Calculated properties

crystal & symmetry & case & theory & remark & result \\
\hline
bixbyite In$_2$O$_3$ & Ia$\bar{3}$ & N$_{O}$, spin state with total moment 2 μB for defect charge +3 and 1 μB for defect charge +2 & HISS & the host also self-traps holes; such barriers missed their lab check, and real ones can be far lower & classical hole capture barrier at charge +2 from the configuration coordinate diagram 0.02 eV; Marcus barrier for valence-band hole capture by the +2 charge state 0.02 eV \\
beta-Ga$_2$O$_3$ & - & Ca$_{Ga}$–Si$_{Ga}$, charge 0, at a 6-fold site of Ga and a 4-fold site of Ga, C1 symmetry, local vibrational mode: the highest of 4, mainly a stretch of O-Si & r²SCAN & its lab check passed, but had no case like this & harmonic wavenumber 983 cm^-1; wavenumber ν̃ in the harmonic approximation (Si-30 replacing Si-28 on the defect's Si site) 973 cm^-1; harmonic vibrational frequency with ¹⁸O substituted for ¹⁶O at an O site 1.61 Å from the defect Si atom 950 cm^-1 \\
Ru & P6$_3$/mmc & ordered alloy with silver at a site fraction x = 1/16 on the ruthenium sublattice, cell formula Ru$_{15}$Ag, SG P$\bar{6}$m2, charge 0 & r²SCAN & good to about 1 Å³ & volume change per Ag atom relative to the pure host 3.1 Å3 \\
O vacancy with added 2 H near the interface of SiO2 on the polar faces of 4H-SiC & - & 5.0 Å into a-SiO$_2$ from interface 1, SiO$_2$/4H-SiC(0001) (Si face) & HISS & one site in one model; the passivant doesn't stay bonded at the defect; the same calculation in HSE06 missed its lab check & +2/0 CTL referenced to the 4H-SiC VBM 0.08 eV \\
AlClF adsorbed on Al-terminated D023-ZrAl3(110) & - & - & RPBE//rev-vdW-DF2 & the same calculation in rev-vdW-DF2 missed its lab check & ΔE$_{form}$ (ref. Al(s), HCl(g), HF(g), H$_2$(g)) -3.15 eV \\
TaBr$_5$* dissociation to TaBr$_4$* + Br* on the (10$\bar{1}$2) face of Si-terminated TaSi$_2$ carrying 3.9 N(CH$_3$)$_2$ per nm² & - & A = 1.53 nm² & harmonic transition-state theory on RPBE//rev-vdW-DF2 & the surface itself rearranges; may be too fast, as any rise to the separated fragments isn't counted & common logarithm of the reaction probability per surface collision from the gas phase at 300 °C, layer blocking not included -19.7 \\
gas-phase ligand exchange SiH2I2 + Al(N(CH3)2)3 → SiHI2N(CH3)2 + AlH(N(CH3)2)2 & - & - & PBE0-D3(BJ)//ωB97X-D3(BJ) & not checked against measurements & enthalpy of reaction at 298 K 1.7 kJ/mol \\
clean ZrN(100) & - & ordered monolayer of the carboxylic acid C19H38O2 (R-COOH → RCOO* + ½ H2, R = octadecyl) & optB88-vdW on rev-vdW-DF2 geometries & this kind of calculation missed its lab check & energetically most favorable coverage on a per-molecule basis (out of 3.18, 3.82 and 4.77) 3.82 molecules/nm² \\
zincblende GaAs & F$\bar{4}$3m & As$_{Ga}$–H$_{i}$, charge 0, spin 1/2, about C3v symmetry, nucleus: As with 3 Ga at 2.43 Å, 4.06 Å from the atom with the most spin & r²SCAN on HSE06 geometries & this charge is never the stable one; rough, as it's sensitive to the k-mesh & eQV_zz/h at the ⁷⁵As nucleus -30.9 MHz \\
4H-SiC & P6$_3$mc & S$_{C}$–F$_{i}$, lowest-energy structure taken separately for each charge & r²SCAN & one charge would lose its carrier to a band; not checked against measurements & acceptor ionization energy (0/−1) 2.63 eV; shift per unit pressure of the (0/-1) defect level measured from the valence band edge, E$_T$ − E$_V$ 4 meV/GPa; pressure coefficient of the (0/-1) transition level relative to the conduction band, as depth below the CBM -2 meV/GPa \\
breakup of surface-bound IrCl(CO)$_3$ into adsorbed IrCl(CO)$_2$ and CO fragments on the (111) face of iridium already carrying 5.8 NH per square nanometer & - & A = 1.03 nm² & r²SCAN+rVV10//rev-vdW-DF2 & the same calculation in rev-vdW-DF2 missed its lab check on clean surfaces' barriers; the layer rearranges into a higher form than its reference, and a lower one may exist & transition-state level on the energy profile, with the gas-phase reactant as zero -3.13 eV; coverage-induced shift of the transition-state energy from its clean-surface value, both relative to the gas phase 0.80 eV \\
β-Si3N4(0001) with 6.0 NH2 and 6.0 NH per nm², then modified (NH2 replaced by F: 0.7 per nm²) & - & recoil ejection of SiF from the surface, 21.81 eV of recoil energy imparted along the outward normal to the entire SiF moiety, attached via 3 Si–N bonds with its Si lying 2.32 Å beneath the topmost atom, 1.50 nm² simulation cell, 0 K, single run & r²SCAN molecular dynamics & - & E$_k$ of SiF normal to the surface (t = 62.81 fs) 2.24 eV; E$_k$ of SiF normal to the surface (t = 82.31 fs) 0.98 eV; E$_k$ of SiF normal to the surface (t = 110.78 fs) 0.57 eV; E$_k$ of SiF normal to the surface (t = 145.65 fs) 0.48 eV \\
(Si2O)≡Sb in place of (Si2O)≡Si• near the HfO$_2$/Si(001) interface & - & depth 0.6 Å in the Si, lower (001) face against HfO$_2$, interface 2 & HSE06 & one site in one model; this method missed its lab check & one third of the trace of the 121Sb hyperfine tensor A, atom with the most spin, charge state -1 -79.4 MHz \\
amorphous In-Ga-Zn oxide (In:Ga:Zn = 1:3:6) & - & O atom (bonded to 1 Ga and 2 Zn; 3.61 Å from the defect) at interstitial H (charge -1; as a hydroxyl; nearest metals Zn at 2.4 Å, Ga at 2.4 Å, Ga at 2.6 Å, Ga at 2.8 Å and Zn at 3.1 Å) & r²SCAN & such values missed their lab check; a learned potential made the glass; metals trap two of the electrons, and in HSE06 such forms are almost never as stable as charge +1 & C_Q (e²qQ/h) of ¹⁷O 4.15 MHz; electric field gradient asymmetry parameter 0.83 \\
diffusive transport of oxygen along the Al(111)/TiN(111) coincidence interface (TiN terminated by Ti) & - & 13:12 heterointerface supercell, azimuthal angle 16.1°, misfit strain of -1.7% and -1.7% accommodated in TiN & PBEsol & the same calculation in r2SCAN missed its lab check; an idealized interface & segregation energy referenced to the solute's lowest-energy site in bulk Al (negative values favor segregation) -0.43 eV \\
α-Al$_2$O$_3$ & - & C$_{Al}$–Zn$_{Al}$, charge +3, spin 3/2, about C3 symmetry, nucleus: C with 3 O at 1.29 Å, part of the defect, 2.86 Å from the atom with the most spin & r²SCAN on HSE06 geometries & a state with opposed spins is lower; the ground state is unsure & atomic spin population (Voronoi partitioning) 0.001 electrons \\
gaseous Ga(O2CH)3 & - & name: tris(formato)gallium & binary-encounter-Bethe (BEB) theory on Hartree-Fock orbitals with an ωB97M-V threshold & not checked against measurements & k$_{iz}$ (Maxwellian, T$_e$ = 2 eV) 1.2e-16 m³/s \\
isolated W adatom on Al(111) under 3% biaxial tensile strain & - & - & transition-state theory on RPBE & not checked against measurements; functionals disagree on its spin; the prefactor is assumed, and may be tenfold off & exchange rate per path with a surface atom at 25 °C 8e+08 s⁻¹; exchange rate per path with a surface atom at 100 °C 6.1e+09 s⁻¹; exchange rate per path with a surface atom at 250 °C 6.6e+10 s⁻¹; exchange rate per path with a surface atom at 400 °C 2.7e+11 s⁻¹ \\
Si(110), with one H on each top Si atom & - & etch step (*Si)(*SiH)SiF2 + F2(g) → (*SiH)SiF3 + *SiF (F2 breaking the Si-Si back bond; once the site has reacted with 1 HF), 1.25 nm² cell & r²SCAN+rVV10 & - & length of the shorter of the two Si-F bonds formed, in the product 1.58 Å; d(Si-F) of the newly formed bond in the product, longer of two 1.63 Å \\
hydroxylated hexagonal La$_2$O$_3$(0001) with a surface OH concentration of 10.0 × 10¹⁴ cm⁻² & - & reaction O-H* + O-Ti(NMe2)3* → (O)2Ti(NMe2)2* + HNMe2 (later ligand exchange; following O-H* + Ti(NMe2)4 → O-Ti(NMe2)3* + HNMe2; the grafted Ti is bonded to one O and one OH of the surface), surface supercell of 1.20 nm² & transition-state theory on ωB97M-V//r²SCAN+rVV10 & r2SCAN+rVV10 missed its lab check on barriers & lg(k/s⁻¹) at 100 °C 9.6; lg(k/s⁻¹) at 200 °C 10.3; lg(k/s⁻¹) at 300 °C 10.7; lg(k/s⁻¹) at 400 °C 11.1 \\
hydroxylated m-ZrO$_2$(001) at a bridging OH coverage of 7.5 nm⁻² & - & Hf atom (in C4H13HfN2O; bonded to 2 N and O, and to 3 O of the surface) of the adsorbed product of the step O-Hf(NMe2)3* + H2O → O-Hf(NMe2)2(OH)* + HNMe2 (earlier: Hf(NMe2)4 binds at O-H and loses NMe2 as HNMe2), coverage = 0.93/nm2 & r²SCAN ΔSCF on r²SCAN+rVV10 geometries & its lab check passed, but had no case like this; its calibration, in a metal, may not carry over; the product may have lower forms; less sure for a transition metal in a compound & Hf 4f7/2 core ionization energy (relative to the vacuum level of the surface with no adsorbate, calibrated using one experimental peak) 20.66 eV \\
a free-standing (100) film of 6 cation layers cut from antipolar orthorhombic (Pbca) Hf0.5Zr0.5O2 & - & indexed on a 10.0 × 5.2 × 5.1 Å cell, Hf and Zr in alternate planes, with 1 × (3 O replaced by 2 N) on each face per 27 Å² cell & one-shot HSE06 on r²SCAN+rVV10 orbitals and geometries & this method missed its lab check; the k-mesh can miss a band edge & ionisation energy I from bulk E$_v$ at the face with higher E$_{vac}$ 8.26 eV; E$_{vac}$ − E$_{VBM}$(bulk) on the side with the lower vacuum level 6.91 eV \\
antiparallel bilayer of H-WTe2 on PtS2 in AbC AcA stacking & - & bottom-up stacking notation, uppercase anions, strained into a commensurate 1×1 cell & rev-vdW-DF2 & not checked against measurements; sensitive to the choice of valence shells & interlayer distance between facing atomic planes 3.007 Å \\
amorphous As$_2$Se$_3$ network & - & one CO molecule, at the bottleneck in one periodic cell, closest contact 2.77 Å between C of the gas and As of the glass, opening centred 2.24 Å from the nearest atom of the undisturbed structure & r²SCAN+rVV10 & a learned potential made the glass; one of the path's saddles is unconfirmed, so the barrier may be too low; a lower path may be missing & hop distance over the barrier 3.4 Å; largest net host-atom displacement for the hop across the barrier 0.8 Å; hopping barrier for that one jump from its shallower minimum, using coarser settings 0.05 eV; activation energy for that single hop out of the deeper well (coarser computational settings) 0.84 eV \\
clean Ge(001)-2×1 & - & reaction SiF4(g) → SiF3* + F* (dissociative adsorption; the two halves go to the two atoms of one dimer) at whichever two nearby dimer atoms give the lowest path (bare Ge and bare Ge), 2.56 nm² cell & transition-state theory on HSE06-D3(BJ)//r²SCAN+rVV10 & r2SCAN+rVV10 missed its lab check on barriers & log rate (base 10, s⁻¹ per free site) with the gas at 1 Torr as the initial state, at 300 °C -2.7; log rate (base 10, s⁻¹ per free site) with the gas at 1 Torr as the initial state, at 400 °C -2.0; log rate (base 10, s⁻¹ per free site) with the gas at 1 Torr as the initial state, at 500 °C -1.5; log k (base 10, s⁻¹) referenced to the adsorbed state, T = 300 °C 4.3; log k (base 10, s⁻¹) referenced to the adsorbed state, T = 400 °C 5.3; log k (base 10, s⁻¹) referenced to the adsorbed state, T = 500 °C 6.1 \\
cubic Ta & Im$\bar{3}$m & Ar at a vacancy trap site, Ar in 9-fold Ta coordination & r²SCAN+rVV10 on rescaled r²SCAN geometries & not checked against measurements & binding energy of interstitial argon to the vacancy excluding ZPE (positive for attraction) 4.48 eV; energy released when the vacancy captures an interstitial Ar atom (positive if exothermic, with r²SCAN zero-point correction) 4.51 eV \\
pseudomorphic Si$_{0.5}$Ge$_{0.5}$/Si(001) & - & Ge atom (bonded to 1 Si at 2.41 Å and 2 Ge at 2.46 to 2.53 Å; 2.0 Å from the defect's centre; 4.8 Å into the Si0.5Ge0.5 from the interface) at a Ge vacancy (charge -1; spin moment 1 μB; 3.5 Å into the Si0.5Ge0.5 from the interface) in a stack & PBEsol ΔSCF on HSE06 geometries & atoms' shifts narrowly missed their lab check; one small model of the interface & initial-state contribution to the Ge 2p core-level shift relative to the mean line position inside defect-free Si$_{0.5}$Ge$_{0.5}$ -0.49 eV; core-hole relaxation part of the Ge 2p chemical shift with respect to the mean line inside the defect-free Si$_{0.5}$Ge$_{0.5}$ -0.20 eV \\
dried amorphous SiO$_2$ surface with strained, exposed Si and a free OH density of 1.4 nm⁻² & - & surface Si atom (bonded to 4 O, and to N of the adsorbate; 1.4 Å below the adsorbate-free surface's top heavy atom) beside intact adsorbed ZrCp(NMe2)3, coverage = 0.69/nm2 & r²SCAN on r²SCAN+rVV10 geometries & one small patch, and a learned potential made the glass; the surface is metastable, as it has a lower form; partly dissociated, with a bond stretched by over 18%; at best metastable, as a reacted form is lower & Bader charge on Si in the ground state 3.20 e; atoms-in-molecules (AIM) charge on Si with the core vacancy present and its charge counted 3.23 e \\
a-In–Ga–Zn–O with cation ratio In:Ga:Zn = 1:1:4 & - & O atom (bonded to 1 In and 2 Zn at 1.92 to 2.05 Å), no defects, quench #6 & LAK on r²SCAN geometries & such values missed their lab check; a learned potential made the glass; the sign means little, as η is near 1 & C_Q (e²qQ/h) of ¹⁷O -4.35 MHz \\
Al(CH$_3$)$_2$Cl* dissociation into Al(CH$_3$)$_2$* and Cl* on Al-terminated Al$_3$Ta(110) with 8.6 preadsorbed C atoms per nm² & - & A = 1.4 nm² & harmonic transition-state theory on r²SCAN+rVV10//rev-vdW-DF2 & the same calculation in rev-vdW-DF2 missed its lab check on clean surfaces' barriers; the surface itself rearranges; the layer rearranges into a higher form than its reference, and a lower one may exist; the layer rearranges into a lower form than its reference; the layer has a lower arrangement that the search missed; may include a further rebuilding of the surface; further bonds break past the saddle & log10 of the reverse rate constant in s⁻¹ at 300 °C, per site at unit coverages 3.3 \\
m-HfO$_2$ & - & Ca$_{Hf}$–S$_{O}$, charge -1, spin 1/2, on the O site with 3 Hf at a mean 2.08 Å, about C1 symmetry, nucleus: Hf with 7 O at 2.05 to 2.25 Å and 1 S at 2.75 Å, 2.75 Å from the atom with the most spin & HSE06 & this charge is never the stable one & atomic spin population (Voronoi partitioning) -0.007 electrons; d-projected spin magnetization within the atom's PAW sphere -0.006 electrons \\
trigonal Ta$_2$C & P$\bar{3}$m1 & Ir$_{i}$ & r²SCAN & - & net Bader charge of iridium -2.03 e; Ir site moment, m(Ir) 0 Bohr magnetons; relaxation volume 20.9 Å3; nearest Ir–Ta separation 2.32 Å \\